DFT-PBE gives ScAlN2 (P4/mmm) (at 9 GPa) a volume change of -3.825 %. DFT-PBEsol gives tetragonal Hf<sub>2</sub>TiN<sub>2</sub>O (No. 139) (pressure: 16 GPa) a volume change of -5.050 %. DFT-PBEsol gives tetragonal La<sub>2</sub>RuAlO<sub>6</sub> (No. 123) (pressure: 12 GPa) a volume change of -4.967 %. DFT-PBEsol gives trigonal MgSnPbBr<sub>6</sub> (No. 149) (pressure: 2 GPa) a volume change of -5.262 %. DFT-PBE predicts that trigonal LiAgB<sub>2</sub>Si<sub>2</sub> (No. 164) (pressure: 4.5 GPa) has a volume change of -5.418 %. DFT-PBEsol gives K2SbNbO6 (P4/mmm) (at 5 GPa) a volume change of -2.615 %. DFT (r2SCAN) predicts that rhombohedral YNbCS (No. 160) (pressure: 1.5 GPa) has a volume change of -0.973 %. DFT-PBEsol gives rhombohedral ordered Cs<sub>2</sub>Hf<sub>0.5</sub>Ti<sub>0.5</sub>Cl<sub>6</sub> (No. 166) (pressure: 2 GPa) a volume change of -10.87 %. DFT-PBEsol predicts that tetragonal LaSi<sub>2</sub>TaO<sub>8</sub> (No. 119) (pressure: 5 GPa) has a volume change of -2.432 %. DFT-PBE gives tetragonal LaLuAl<sub>2</sub>O<sub>6</sub> (No. 123) (pressure: 4.5 GPa) a volume change of -2.153 %. DFT (r2SCAN) predicts that tetragonal Ba<sub>3</sub>TaTi<sub>2</sub>O<sub>9</sub> (No. 123) (pressure: 3 GPa) has a volume change of -1.644 %. DFT-PBEsol gives CaY2CrO6 (R-3) (at 4 GPa) a volume change of -3.184 %.